First-principles data

With DFT-HSE06, we obtain for the (010) face of Si3CSn2 [Cm] (3.8 Å thin film) a calculated direct band gap of 1.504 eV.
Calculations on the S_Se defect (site 2 of 2) in La4SbSe3 [Pmmm] (1-in-12 replacement) with DFT-r2SCAN yield an a-axis length of 4.398 Å, a b-axis length of 6.225 Å, a c lattice constant of 8.786 Å, an average distance from the dopant site to its 6 nearest neighbors of 3.032 Å and a relative change in volume per atom of -0.535 %.
With r2SCAN+D3(BJ), we obtain for the P_O defect (site 2 of 3) in SO3 [P21/c] (1-in-24 replacement) (remark: doubtful: the cells may differ in a second way, such as a distortion that only some of them made, so their differences needn't come from the stated change) a substitution energy of 4.8 eV.
Calculations on the (10-10) face of PdCa2 [P-62m] (13.6 Å thin film) with DFT-r2SCAN yield a surface energy per unit area of 0.5 J m-2.
With DFT-HSE06, we obtain for Y5TeSe5 [P-1] an average DOS within approximately ±0.4 eV of the Fermi level of 0.301 states/eV per atom.
Calculations on the (010) face of SnCdTlKTe4 [I222] (4.2 Å thin film) with HISS yield a CBM depth below vacuum of 4.2 eV.
Calculations on the (010) surface of Cu2V2O7 [Fdd2] (5.1 Å film) with DFT-HSE06 (remark: not the ground state) yield a magnetization M of 0.2 μB per atom.
Calculations on the neutral V_Fr defect in FrAsSe3 [P21] (cell size N_atoms = 30) with HLE17 yield a total spin magnetic moment of the cell of 0.985 μB and a highest spin magnetic moment among all atomic sites of 0.092 μB.
With DFT (LDA), we obtain for the (100) face of Mn2YPN [Cmcm] (3.6 Å thin film) a magnetization M of 1.7 μB per atom.
With r2SCANh, we obtain for sanmartinite (WZnO4) a calculated largest energy gap near the Fermi level of 4.214 eV and a calculated E_LUMO − E_HOMO of 4.214 eV.
Calculations on WNbTaHfC4 [Cm] with vdW-DF-cx yield a mean atomic volume of 11 Å^3/atom.
Calculations on Ru4SiGe [Pmn21] with DFT-r2SCAN yield a calculated Eg of 0.0 eV.
Calculations on a two-dimensional structure of WTaS2Se2 [Cm] (3-layer-thick film) with DFT (LDA) (remark: doubtful) yield a work function φ of 6.0 eV.
Calculations on CuAl2-type In2Cu [I4/mcm] with DFT-PBEsol yield a ΔHf of 0.0 eV per atom.
Measurements on GaP (F-43m) find an ionisation energy of 5.86 eV. Calculations on the (001) face of GaP [P42/mnm] (7.7 Å thin film) with HSE12 yield an ionization potential of 6.1 eV.
With r2SCAN+rVV10, we obtain for the (11-20) face of CrMo2VN4 [P-6m2] (6.9 Å thin film) an average DOS within approximately ±0.2 eV of the Fermi level of 0.650 states/eV per atom.